DFT results

1. gas-phase dissociation InH3(PMe3) → InH2(PMe3) + H: r2SCAN-D4//ωB97X-D3(BJ) (remark: not checked against measurements) D_0 3.00 eV
2. hexagonal rhenium nitride Re₃N (P-6m2): r2SCAN + Boltzmann transport with electron-phonon scattering (remark: this method missed its lab check on Hall coefficients for a constant mean free path) ordinary Hall coefficient for B ∥ a and ωcτ ≪ 1 at 295 K (RH < 0 for electrons) 0.225 ×10⁻¹⁰ m³/C, normal Hall coefficient at 295 K in a weak magnetic field parallel to c (negative for n-type conduction) -1.56 ×10⁻¹⁰ m³/C, ordinary Hall effect (OHE) coefficient averaged over orientations at 295 K (weak field, negative for electrons) -0.370 ×10⁻¹⁰ m³/C, Hall mobility μH limited by electron-phonon scattering (T = 295 K, from orientationally averaged quantities) 2.6 cm²/(V s)
3. anatase TiO₂ co-doped with 1 Ga substituting for Ti and 1 interstitial H per 16 formula units, stress-free P1 structure, lowest-energy arrangement identified: r2SCAN+rVV10 (remark: not checked against measurements) smallest of the lattice parameters a, b and c 3.774 Å, intermediate lattice parameter 3.780 Å, maximum cell edge length, max(a, b, c) 9.546 Å, volume per formula unit 34.04 Å3, maximum displacement from an ideal lattice site 0.38 Å
4. zinc-blende-type AlN alloyed with Ca and V at cation fractions of 33.3% and 16.7%, respectively, stress-free, Al₂₄Ca₁₆V₈N₄₈ SQS supercell, one configuration: LDA (remark: the same calculation in HSE06 missed its lab check) calculated Eg (counting any defect levels) 0.4 eV